{"compound": "Cu3AsS4", "space_group": "Pmn21", "system": "+1.6% biaxial strain in the (001) plane", "method": "DFT (PBE)", "energy relative to the unstrained cell [meV/atom]": 4.088, "mean in-plane stress, positive in tension [GPa]": 2.251}
{"compound": "SmCo2Al3", "space_group": "P6/mmm", "system": "+1% biaxial strain in the (0001) plane", "method": "SevenNet-l3i5 (machine-learned potential)", "energy relative to the unstrained cell [meV/atom]": 1.750, "mean in-plane stress, positive in tension [GPa]": 1.702}
{"compound": "SnSi2CGe2", "space_group": "Imm2", "system": "+3.6% biaxial strain in the (100) plane, other dimensions held", "method": "MACE-MPA-0 (machine-learned potential)", "energy relative to the unstrained cell [meV/atom]": 24.43, "mean in-plane stress, positive in tension [GPa]": 5.044}
{"compound": "ordered Ge0.5Si2.5N4", "space_group": "Pm", "system": "-1.6% biaxial strain in the (001) plane", "method": "GFN1-xTB (tight binding)", "energy relative to the unstrained cell [meV/atom]": 6.056, "mean in-plane stress, positive in tension [GPa]": -5.302}
{"compound": "Ga2AlP2N", "space_group": "P3m1", "system": "-1.5% biaxial strain in the (11-20) plane", "method": "MACE-MPA-0+D3(BJ) (machine-learned potential)", "energy relative to the unstrained cell [meV/atom]": 4.406, "mean in-plane stress, positive in tension [GPa]": -2.806}
{"compound": "w-boron nitride", "space_group": "P63mc", "system": "+0.5% uniaxial strain along [0001]", "method": "MACE-MPA-0 (machine-learned potential)", "energy relative to the unstrained cell [meV/atom]": 0.431, "uniaxial stress, positive in tension [GPa]": 4.665}
{"compound": "Ag2SrSi2", "space_group": "I4/mmm", "system": "+1% biaxial strain in the (001) plane", "method": "PET-MAD-S 1.6 (machine-learned potential)", "energy relative to the unstrained cell [meV/atom]": 1.387, "mean in-plane stress, positive in tension [GPa]": 1.086}
{"compound": "Cd2Sb2Te5", "space_group": "P-3m1", "system": "+2.25% uniaxial strain along [11-20], other dimensions held", "method": "PET-OMat-S+D3(BJ) (machine-learned potential)", "energy relative to the unstrained cell [meV/atom]": 3.562, "uniaxial stress, positive in tension [GPa]": 1.660}
{"compound": "Sn2InAu9", "space_group": "P2", "system": "+3.6% biaxial strain in the (001) plane, other dimensions held", "method": "DFT (PBEsol)", "remark": "doubtful", "energy relative to the unstrained cell [meV/atom]": 35.42}
{"compound": "AlNaTe2", "space_group": "I4/mcm", "system": "+4.5% uniaxial strain along [100], other dimensions held", "method": "PBE+D4", "energy relative to the unstrained cell [meV/atom]": 4.170, "uniaxial stress, positive in tension [GPa]": 1.106}
{"compound": "ordered InAs0.5P0.5", "space_group": "P3m1", "system": "+2% biaxial strain in the (0001) plane", "method": "PET-OMat-S (machine-learned potential)", "energy relative to the unstrained cell [meV/atom]": 7.865, "mean in-plane stress, positive in tension [GPa]": 2.165}
{"compound": "CuCl (cuprous chloride)", "space_group": "I41/amd", "system": "+0.8% uniaxial strain along [100]", "method": "DFT (PBEsol)", "energy relative to the unstrained cell [meV/atom]": 0.013, "uniaxial stress, positive in tension [GPa]": 0.136}
{"compound": "In2S3 (indium sulphide)", "space_group": "R-3c", "system": "+0.8% biaxial strain in the (0001) plane", "method": "MACE-MPA-0 (machine-learned potential)", "energy relative to the unstrained cell [meV/atom]": 1.259, "mean in-plane stress, positive in tension [GPa]": 1.103}
{"compound": "Mo3WS3Se5", "space_group": "P3m1", "system": "+1.5% shear strain between [0001] and [1-100]", "method": "PBE+D3(BJ)", "energy relative to the unstrained cell [meV/atom]": 0.314, "shear stress [GPa]": 0.340}
{"compound": "wurtzite GaN", "space_group": "P63mc", "system": "-0.75% biaxial strain in the (0001) plane", "method": "DFT (PBEsol)", "energy relative to the unstrained cell [meV/atom]": 1.814, "mean in-plane stress, positive in tension [GPa]": -3.309}
{"compound": "In3NPAs", "space_group": "P3m1", "system": "+3% biaxial strain in the (0001) plane", "method": "PET-OMAD-S (machine-learned potential)", "energy relative to the unstrained cell [meV/atom]": 15.44, "mean in-plane stress, positive in tension [GPa]": 3.490}
{"compound": "GeSi2O6", "space_group": "C2", "system": "+1% uniaxial strain along [010]", "method": "DFT (PBE)", "energy relative to the unstrained cell [meV/atom]": 0.150, "uniaxial stress, positive in tension [GPa]": 0.690}
{"compound": "Fe3PtNi2", "space_group": "C2/m", "system": "+3% biaxial strain in the (001) plane", "method": "EAM (force field)", "energy relative to the unstrained cell [meV/atom]": 0.185, "mean in-plane stress, positive in tension [GPa]": -2.481}
{"compound": "NiPtSi2", "space_group": "Pmc21", "system": "-2% uniaxial strain along [010]", "method": "WC", "remark": "doubtful: it includes the strain energy of another functional's geometry", "energy relative to the unstrained cell [meV/atom]": 0.251}
{"compound": "MoWS2Se2", "system": "nanosheet, +1.6% uniaxial strain along a shortest lattice vector", "method": "Stillinger-Weber (force field)", "energy relative to the unstrained cell [meV/atom]": 2.575, "uniaxial stress, positive in tension [N/m]": 1.713}
{"compound": "zinc-blende aluminum arsenide", "system": "+0.75% uniaxial strain along [111]", "method": "MACE-MPA-0 (machine-learned potential)", "energy relative to the unstrained cell [meV/atom]": 0.501, "uniaxial stress, positive in tension [GPa]": 0.918}
{"compound": "B2 nickel monoaluminide", "space_group": "Pm-3m", "system": "-0.8% biaxial strain in the (110) plane", "method": "PET-MAD-S 1.6 (machine-learned potential)", "energy relative to the unstrained cell [meV/atom]": 1.584, "mean in-plane stress, positive in tension [GPa]": -2.722}
{"compound": "Mo4W3", "space_group": "Fmmm", "system": "-0.8% biaxial strain in the (001) plane", "method": "CHGNet 0.3.0 (machine-learned potential)", "energy relative to the unstrained cell [meV/atom]": 1.717, "mean in-plane stress, positive in tension [GPa]": -2.129}
{"compound": "SnGe", "space_group": "Pmma", "system": "+2.25% shear strain between [100] and [010]", "method": "PBE+D3(BJ)", "energy relative to the unstrained cell [meV/atom]": 0.961, "shear stress [GPa]": 0.454}
{"compound": "ordered GaTe0.5Se0.5", "system": "nanosheet, +2% uniaxial strain in its plane, at right angles to a shortest lattice vector", "method": "SevenNet-l3i5+D3(BJ) (machine-learned potential)", "energy relative to the unstrained cell [meV/atom]": 1.534, "uniaxial stress, positive in tension [N/m]": 0.749}
{"compound": "HfZr2Nb2N5", "space_group": "R3m", "system": "+1% uniaxial strain along [0001], other dimensions held", "method": "MACE-MPA-0 (machine-learned potential)", "energy relative to the unstrained cell [meV/atom]": 1.399, "uniaxial stress, positive in tension [GPa]": 3.854}
{"compound": "SnC", "space_group": "R3m", "system": "-1.5% biaxial strain in the (0001) plane", "method": "DFT (r2SCAN)", "remark": "doubtful: it includes the strain energy of another functional's geometry", "energy relative to the unstrained cell [meV/atom]": 0.049}
{"compound": "α-tungsten diphosphide", "system": "-2% biaxial strain in the (100) plane", "method": "PET-OMat-S (machine-learned potential)", "energy relative to the unstrained cell [meV/atom]": 12.16, "mean in-plane stress, positive in tension [GPa]": -6.770}
{"compound": "rutile stannic oxide", "space_group": "P42/mnm", "system": "-1% uniaxial strain along [001]", "method": "rigid-ion Morse (force field)", "energy relative to the unstrained cell [meV/atom]": 1.325, "uniaxial stress, positive in tension [GPa]": -3.566}
{"compound": "ScInN2", "space_group": "C2/m", "system": "+1.12% shear strain between [100] and [010]", "method": "DFT (PBEsol)", "energy relative to the unstrained cell [meV/atom]": 0.473, "shear stress [GPa]": 1.134}
{"compound": "ScAlO3 (scandium aluminate)", "space_group": "R3c", "system": "+1.5% biaxial strain in the (0001) plane", "method": "rigid-ion Morse (force field)", "energy relative to the unstrained cell [meV/atom]": 6.612, "mean in-plane stress, positive in tension [GPa]": 6.918}
{"compound": "La4LuSc3O12", "space_group": "P-1", "system": "+2% uniaxial strain along [001], other dimensions held", "method": "DFT (PBEsol)", "energy relative to the unstrained cell [meV/atom]": 3.551, "uniaxial stress, positive in tension [GPa]": 4.498}